Formula & Space group & Functional & Remark & Result \\
\hline
Pd6Zn2B & Fm-3m & PBEsol & - & isotropic Poisson ratio (VRH) 0.368; longitudinal sound velocity vl (polycrystalline) 4.896 km s⁻¹; transverse sound velocity vt of the polycrystalline aggregate 2.240 km s⁻¹; θD from the mean sound velocity 313.7 K \\
Ti4N & Pm-3m & r²SCAN & - & isotropic Poisson ratio (VRH) 0.274; longitudinal sound velocity vl (polycrystalline) 7.756 km s⁻¹; transverse sound velocity vt of the polycrystalline aggregate 4.330 km s⁻¹; θD from the mean sound velocity 590.2 K \\
BaMnAl3 & Pm-3m & HSE06 & - & isotropic Poisson ratio (VRH) 0.204; longitudinal sound velocity vl (polycrystalline) 5.903 km s⁻¹; transverse sound velocity vt of the polycrystalline aggregate 3.598 km s⁻¹; θD from the mean sound velocity 429.0 K \\
TaNbWRu & F-43m & PBEsol & - & isotropic Poisson ratio (VRH) 0.302; longitudinal sound velocity vl (polycrystalline) 5.397 km s⁻¹; transverse sound velocity vt of the polycrystalline aggregate 2.874 km s⁻¹; θD from the mean sound velocity 379.7 K \\
Lu6Al2N & Fm-3m & r²SCAN & - & isotropic Poisson ratio (VRH) 0.222; longitudinal sound velocity vl (polycrystalline) 3.898 km s⁻¹; transverse sound velocity vt of the polycrystalline aggregate 2.329 km s⁻¹; θD from the mean sound velocity 273.3 K \\
RaSnF6 & R-3 & PBEsol & doubtful & isotropic Poisson ratio (VRH) 0.227 \\
Ba2ZrMnO6 & Fm-3m & MACE-MPA-0 (machine-learned potential) & not the ground state & isotropic Poisson ratio (VRH) 0.255; longitudinal sound velocity vl (polycrystalline) 6.141 km s⁻¹; transverse sound velocity vt of the polycrystalline aggregate 3.523 km s⁻¹; θD from the mean sound velocity 485.7 K \\
Co4CuSe8 & F-43m & PBEsol & - & isotropic Poisson ratio (VRH) 0.367; longitudinal sound velocity vl (polycrystalline) 3.786 km s⁻¹; transverse sound velocity vt of the polycrystalline aggregate 1.733 km s⁻¹; θD from the mean sound velocity 222.3 K \\